Calculated properties

| compound | space group | theory | minimum Co–Co interatomic distance [angstrom] | NN W–Co separation [angstrom] |
|---|---|---|---|---|
| WCo<sub>7</sub> | P-6m2, #187 | r2SCAN | 2.43 | 2.51 |